When the initial uptake of MoOCl4 after the inhibitor aniline (100 Pa; a layer with a one-molecule gap in each cell wherever it stays) on pair of bare Mo(110) and, as its reference, amorphous SiO2 with 4.1 OH/nm² (precursor supplied at 10 Pa) is calculated with transition-state theory on optB88-vdW//r2SCAN+rVV10 (no better than guessing on published processes) (remark: r2SCAN+rVV10 missed its lab check on sticking probabilities; first steps on ideal surfaces, not a film's selectivity; one patch of a glass that a learned potential made; the slab has a lower form; this approach missed its lab check on selectivity; uptake on Mo(110) may be too high), the log10 of the uptake rate on Mo(110) over that on SiO2 (250 °C) is 1.1, the log10 of the uptake rate on Mo(110) over that on SiO2 (400 °C) is 1.9 and the log10 of the uptake rate on Mo(110) over that on SiO2 (550 °C) is 2.4.